Computed values

cuprite Cu2O, +1.5% strain along [001], no Poisson relaxation by GGA-PBEsol => lowest optical phonon at the zone centre (negative if imaginary) 65.98 cm⁻¹
NaTlO2 [#166], pressurized to 1.5 GPa by PET-OMAD-S (machine-learned potential) => volume 13.3 Å³/atom
rock-salt TaC, pressurized to 2 GPa by revTPSS => density of states within about 0.2 eV of the Fermi level 0.305 states/eV per atom, mean Fermi velocity 9.900 10⁵ m/s
2H-SnS2 [P-3m1] by r2SCAN+D3(BJ) (remark: doubtful) => hole mass (harmonic mean over directions) 0.607 m_e
brucite MgH2O2 [#164], pressurized to 6 GPa by r2SCAN+D3(BJ) => change in volume -7.427 %
ZnSiN2 [#166], under uniaxial strain of +3% in the [1-100] direction by GGA-PBE => calculated smallest direct gap 2.663 eV
CuAl [#10] by GGA-PBEsol => lowest optical phonon at the zone centre (negative if imaginary) 98.67 cm⁻¹
Mo3Ir [#187] by RPBE => volume 15.8 Å³/atom